{"formula": "clean MgO(100) surface", "case": "surface Mg atom (bonded to 5 O, and to F of the adsorbate; level with the adsorbate-free surface's top heavy atom; one of 2 alike) beside intact adsorbed BF3, θ = 0.71 nm⁻²", "xc": "r2SCAN ΔSCF on r2SCAN+rVV10 geometries", "remark": "its lab check passed, but had no case like this; its calibration, in a metal, may not carry over", "E_B(Mg 2p3/2) (adsorbate-free surface E_vac = 0, calibrated to one experimental line) [eV]": 53.96}
{"formula": "pristine p(2×2)-reconstructed Ge(100) with buckled dimers", "case": "Mg atom (bonded to 7 C, and to Ge of the surface) of intact adsorbed MgCp2, θ = 0.78 nm⁻²", "xc": "HSE06 ΔSCF on r2SCAN+rVV10 geometries", "remark": "its lab check passed, but had no case like this; partly dissociated, with a bond stretched by over 18%; its calibration, in a metal, may not carry over", "E_B(Mg 2p3/2) (adsorbate-free surface E_vac = 0, calibrated to one experimental line) [eV]": 55.29}